First-principles data

According to DFT (r2SCAN), a Mg2PdF6(100) slab [P42/mnm] has a length of the adsorbed CO's bond of 1.134 Å. According to DFT (r2SCAN), a Mg3Rh2F12(110) slab [P-421m] has a length of the adsorbed CO's bond of 1.129 Å.